DFT results

formula	space group	system	method	thermopower S with 1e+18 carriers/cm³ at 300 K [uV/K]	thermopower S with 1e+19 carriers/cm³ at 300 K [uV/K]	thermopower S with 1e+20 carriers/cm³ at 300 K [uV/K]	thermopower S with 1e+21 carriers/cm³ at 300 K [uV/K]
InS (indium monosulfide)	I4/mmm	holes	HSE06 + spin-orbit coupling	449	256	97	35
GeSiS4	I-4	holes	HSE06 + spin-orbit coupling	672	475	285	136